Task: estimate the r²SCAN ΔSCF on r²SCAN+rVV10 geometries result for a surface Zn atom (bonded to 3 O, and to O of the adsorbate; 1.2 Å below the adsorbate-free surface's top heavy atom) beside the adsorbed product of the step O-H* + AlMe2(OiPr) → O-AlMe(OiPr)* + CH4 on (0001) face of wurtzite-structure ZnO after hydroxylation, carrying 5.6 OH bridges per nm² (surface coverage 0.92 nm⁻²) (remark: its lab check passed, but had no case like this; the slab has an unscreened polarization field; the product may have lower forms).
Answer: final-state (screening) contribution to the Zn 2p3/2 binding energy shift from the substrate line 0.18 eV